Calculated properties

crystal; symmetry; system; functional; remark; result; observed
Mg2SiO4; Fd-3m; Sn substituting for Si, 1 in 8; PBEsol0; -; "calculated widest gap near the Fermi level 6.249 eV; calculated gap between filled and empty levels 6.249 eV"; undoped Mg2SiO4 (forsterite, Pnma): band gap 8.7 eV (300 K, normal-incidence specular reflectance)
orthorhombic In2TeS; Pmn2_1, No. 31; (100) slab, 4.2 Å film; hybrid DFT (HSE06); doubtful; calculated band gap 1.59 eV; -
monoclinic Al3GaP4 (aluminum gallium phosphide); Pm, No. 6; -; PET-MAD-S 1.6 (machine-learned potential); -; "shear modulus (Hill average) 48.43 GPa; Young's modulus (Hill average) 121.2 GPa; Poisson's ratio (Hill average) 0.251; Vickers hardness (empirical estimate) 7.314 GPa; longitudinal speed of sound in a polycrystal 7.246 km/s; transverse speed of sound in a polycrystal 4.176 km/s"; -
Ga8Se5TeS2; -; two-dimensional crystal; DFT (PBEsol); doubtful; electron affinity 3.75 eV; -
Hf2CSn MAX phase; P63/mmc; Al substituting for Sn, 1 in 8; DFT (PBEsol); -; substitution energy 0.22 eV; -
YAP (yttrium monoaluminate); -; -; HSE06@PBE; -; calculated smallest direct gap 7.711 eV; -
L12 Ag3Mg; -; (111) slab, 7.1 Å film; DFT (LDA); -; work function 4.56 eV; -
trigonal In3PSb2; P3m1, No. 156; Hg_{In} center (next to 4 Sb), 1 in 12; DFT (PBEsol); -; substitution energy 0.51 eV; -
trigonal TiCrAlC (titanium chromium aluminum carbide); P-3m1, No. 164; -; DFT (PBEsol); doubtful: it includes the strain energy of another functional's geometry; formation energy -0.48 eV/atom; -
orthorhombic CrOCl (chromium(III) oxide chloride); Pmmn, No. 59; two-dimensional crystal, 2 layers; rVV10; -; "hole mass (harmonic mean over directions) 0.738 m_e; largest spin moment on one atom 2.400 μB"; -
trigonal Sn3N4 (tin(IV) nitride); P31c, No. 159; neutral Va_{N} center (site 3 of 4), 28-atom cell, N-rich; DFT (r2SCAN); doubtful: it includes the strain energy of another functional's geometry; formation energy 1.54 eV; -
rhombohedral MgZnO2 (magnesium zinc oxide); R-3m, No. 166; N_{O} center, under -3% of biaxial strain in the (0001) plane ({111} on the underlying cubic axes), 1 in 14; PBEsol+D3(BJ); -; "calculated widest gap near the Fermi level 2.419 eV; calculated gap between filled and empty levels 0.000 eV"; Mg0.5Zn0.5O (alloy): band gap 4.5 eV (film)